Formula & Space group & Method & Electronic contribution to the dielectric constant from r2SCAN \\
\hline
Al₃Ba₃N₅ & #2 & r2SCAN & 5.68 \\
ordered ZrSe₁.₅S₁.₅ & #6 & r2SCAN & 7.91 \\
VCa₂N₃ & #15 & r2SCAN & 6.32 \\
PdK₂S₂ & #71 & r2SCAN & 5.22 \\
PrGaO3 & R-3c & r2SCAN & 4.56 \\
InMg₂SbN₄ & #31 & r2SCAN & 5.46 \\
Zr₅Mg₂O₁₂ & #2 & r2SCAN & 4.37 \\
SnAl₂Ga₃Y₃O₁₄ & #150 & r2SCAN & 3.58 \\